| formula | space group | method | result |
|---|---|---|---|
| rhombohedral AuBa₂As | R3̄m | AM05 | isotropic shear modulus μ (Hill approximation) 13.21 GPa; VRH-averaged elastic modulus E 33.85 GPa; ΔE (vs. Fm3̄m phase) 116.2 meV atom⁻¹; Poisson's ratio (Voigt–Reuss–Hill average) 0.282; longitudinal sound velocity vl (polycrystalline) 2.659 km/s |
| trigonal Bi₄As₂S₃ | P3̄m1 | PET-MAD-S 1.6+D3(BJ) (machine-learned potential) | isotropic shear modulus μ (Hill approximation) 23.22 GPa; VRH-averaged elastic modulus E 59.41 GPa; elastic stiffness constant C11 92.62 GPa; elastic stiffness constant C12 30.54 GPa; elastic stiffness constant C13 31.00 GPa; elastic stiffness constant C33 50.64 GPa |